Simulation summary

Au3Zn (R-3m) by PET-MAD-S 1.6 (machine-learned potential) => elastic constant C<sub>44</sub> 24.65 GPa, VRH Poisson's ratio 0.414
Mg1 Rh4 Zn3 (R-3m) by PET-MAD-S 1.6 (machine-learned potential) => elastic constant C<sub>44</sub> 64.22 GPa, VRH Poisson's ratio 0.300, speed of sound (longitudinal, polycrystalline) 5.164 km s⁻¹, transverse acoustic velocity v<sub>T</sub> in polycrystalline form 2.760 km s⁻¹, Debye temperature derived from elastic moduli 384.7 K
Al3 Rh1 S6 (R-3) by SevenNet-l3i5+D3(BJ) (machine-learned potential) => elastic constant C<sub>44</sub> 36.02 GPa, VRH Poisson's ratio 0.305, speed of sound (longitudinal, polycrystalline) 6.176 km s⁻¹, transverse acoustic velocity v<sub>T</sub> in polycrystalline form 3.271 km s⁻¹, Debye temperature derived from elastic moduli 424.0 K
Cu12 Pt3 Rh1 (P4/mmm) by PET-MAD-S 1.6 (machine-learned potential) => elastic constant C<sub>44</sub> 101.1 GPa, VRH Poisson's ratio 0.315
Au3 Ba1 Bi3 (P6<sub>3</sub>/m) by PET-MAD-S 1.6 (machine-learned potential) => elastic constant C<sub>44</sub> 16.35 GPa, VRH Poisson's ratio 0.356, speed of sound (longitudinal, polycrystalline) 2.328 km s⁻¹, transverse acoustic velocity v<sub>T</sub> in polycrystalline form 1.100 km s⁻¹, Debye temperature derived from elastic moduli 120.4 K
Rb1 Sb1 Sr1 (P4/nmm) by PET-OMAD-S (machine-learned potential) => elastic constant C<sub>44</sub> 4.23 GPa, VRH Poisson's ratio 0.315, speed of sound (longitudinal, polycrystalline) 2.599 km s⁻¹, transverse acoustic velocity v<sub>T</sub> in polycrystalline form 1.351 km s⁻¹, Debye temperature derived from elastic moduli 127.3 K
Ag4 Au5 Pt1 (P4/mmm) by PET-OMat-S (machine-learned potential) => elastic constant C<sub>44</sub> 35.81 GPa, VRH Poisson's ratio 0.404, speed of sound (longitudinal, polycrystalline) 3.174 km s⁻¹, transverse acoustic velocity v<sub>T</sub> in polycrystalline form 1.274 km s⁻¹, Debye temperature derived from elastic moduli 165.3 K
Mg1 Rh1 Zr1 (P4/nmm) by PET-OMAD-S (machine-learned potential) => elastic constant C<sub>44</sub> 62.09 GPa, VRH Poisson's ratio 0.249, speed of sound (longitudinal, polycrystalline) 4.574 km s⁻¹, transverse acoustic velocity v<sub>T</sub> in polycrystalline form 2.642 km s⁻¹, Debye temperature derived from elastic moduli 334.3 K
wurtzite SiGe by PET-MAD-S 1.6 (machine-learned potential) => elastic constant C<sub>44</sub> 40.01 GPa, VRH Poisson's ratio 0.247, speed of sound (longitudinal, polycrystalline) 6.102 km s⁻¹, transverse acoustic velocity v<sub>T</sub> in polycrystalline form 3.539 km s⁻¹, Debye temperature derived from elastic moduli 421.1 K
S8 Si3 Zr1 (P-3m1) by rVV10 => elastic constant C<sub>44</sub> 9.11 GPa, frequency of the highest optical mode at Γ in the computed cell 480.6 cm^-1, VRH Poisson's ratio 0.265
As2 K5 Rb1 (P3m1) by PBEsol => elastic constant C<sub>44</sub> 5.18 GPa, VRH Poisson's ratio 0.297, speed of sound (longitudinal, polycrystalline) 3.060 km s⁻¹, transverse acoustic velocity v<sub>T</sub> in polycrystalline form 1.643 km s⁻¹, Debye temperature derived from elastic moduli 163.5 K
Fr2 I3 K1 (P-3m1) by r2SCAN => elastic constant C<sub>44</sub> 8.55 GPa, VRH Poisson's ratio 0.303, speed of sound (longitudinal, polycrystalline) 1.949 km s⁻¹, transverse acoustic velocity v<sub>T</sub> in polycrystalline form 1.035 km s⁻¹, Debye temperature derived from elastic moduli 90.05 K